{"formula": "monoclinic AlIn2P3", "sg": "Pm, No. 6", "case": "neutral phosphorus antisite on the aluminum site (site 2 of 2), 24-atom supercell, referenced to the pure elements", "xc": "LDA", "remark": "doubtful: it includes the strain energy of another functional's geometry", "formation energy E_f [eV]": 2.8}
{"formula": "monoclinic Cd5PbS2Se4", "sg": "Cm, No. 8", "case": "neutral lead interstitial, 36-atom supercell, referenced to the pure elements", "xc": "r²SCAN", "formation energy E_f [eV]": 1.8}
{"formula": "orthorhombic Hf2O8SiTi", "sg": "Cmm2, No. 35", "case": "neutral oxygen vacancy (site 3 of 4), 24-atom supercell, referenced to the pure elements", "xc": "WC", "remark": "doubtful: it includes the strain energy of another functional's geometry", "formation energy E_f [eV]": 6.2}
{"formula": "monoclinic ordered Ba0.2Ca0.8Te", "sg": "C2/m, No. 12", "case": "neutral calcium vacancy (site 2 of 2), 30-atom supercell, referenced to the pure elements", "xc": "GGA-PBEsol", "remark": "doubtful", "formation energy E_f [eV]": 5.4}
{"formula": "orthorhombic Ga3La2Pd4Si", "sg": "C222, No. 21", "case": "neutral palladium vacancy (site 3 of 3), 30-atom supercell, referenced to the pure elements", "xc": "HSE06", "remark": "doubtful: it includes the strain energy of another functional's geometry", "formation energy E_f [eV]": 2.2}
{"formula": "tetragonal Ni6RuZn", "sg": "P4/mmm, No. 123", "case": "neutral hydrogen in an interstitial position, 32-atom supercell, referenced to the pure elements", "xc": "LDA", "remark": "doubtful: it includes the strain energy of another functional's geometry", "formation energy E_f [eV]": -0.7}
{"formula": "monoclinic CGe5Sn2", "sg": "Pm, No. 6", "case": "neutral hydrogen in an interstitial position, 32-atom supercell, referenced to the pure elements", "xc": "r²SCAN", "remark": "doubtful: a reported test of magnetic order or of stability may not show what is said of it", "formation energy E_f [eV]": -0.1}
{"formula": "monoclinic Ir8Y3Zr", "sg": "Cm, No. 8", "case": "neutral iridium vacancy (site 2 of 4), 36-atom supercell, referenced to the pure elements", "xc": "HSE06", "remark": "doubtful: it includes the strain energy of another functional's geometry", "formation energy E_f [eV]": 2.5}
{"formula": "cubic C2Co6GaMg", "sg": "Fm-3m, No. 225", "case": "neutral gallium vacancy, 40-atom supercell, referenced to the pure elements", "xc": "GGA-PBEsol", "formation energy E_f [eV]": 3.2}
{"formula": "Ta2WMoN4", "sg": "P3m1", "case": "neutral Ta-on-Mo antisite, 32-atom cell, from the pure elements", "xc": "GAM", "remark": "doubtful: it includes the strain energy of another functional's geometry", "formation energy E_f [eV]": -1.1}
{"formula": "trigonal F6IrK2", "sg": "P-3m1, No. 164", "case": "neutral hydrogen in an interstitial position, 27-atom supercell, referenced to the pure elements", "xc": "GAM", "remark": "doubtful: it includes the strain energy of another functional's geometry", "formation energy E_f [eV]": -0.4}
{"formula": "Tl3FeCl5", "sg": "Fmmm", "case": "neutral Tl vacancy (9-fold site), 36-atom cell, from the pure elements", "xc": "HSE06", "remark": "doubtful: it includes the strain energy of another functional's geometry", "formation energy E_f [eV]": 2.1}